We ran optB88-vdW//rev-vdW-DF2 on RhCp/Rh(100) (slab area 1.82 × 10⁻¹⁴ cm² per cell) (remark: not checked against measurements) and found that its E_f per adsorbate at 5.5 nm⁻² (average, referenced to Rh(s), CH4(g) and H2(g)) is 5.45 eV.
We ran RPBE//rev-vdW-DF2 on an adlayer of atomic P on Al/Cu-terminated θ-CuAl2(101) (1.41 nm² cell) (remark: not checked against measurements) and found that its mean formation energy per adsorbate at 0.7 per nm², against PH3(g) and H2(g) is -0.47 eV, its mean formation energy per adsorbate at 2.1 per nm², against PH3(g) and H2(g) is -0.61 eV and its mean formation energy per adsorbate at 4.3 per nm², against PH3(g) and H2(g) is -0.62 eV.
We ran r2SCAN+rVV10//rev-vdW-DF2 on C adatoms on Al-terminated D023-ZrAl3(110) (slab area 1.47 × 10⁻¹⁴ cm² per cell) (remark: not checked against measurements; the surface itself rearranges; at best metastable in rev-vdW-DF2) and found that its mean formation energy per adsorbate at 10.2 per nm², against CH4(g) and H2(g) is 1.99 eV.